Formula	Space group	Case	Functional	Average nearest-neighbor distance [angstrom]	Separation of the film's two opposite outermost atomic planes [angstrom]	Minimum interatomic distance [angstrom]
O$_{4}$RuTi(110)	#109	4.6 Å film	GGA-PBEsol	1.819	4.314	1.798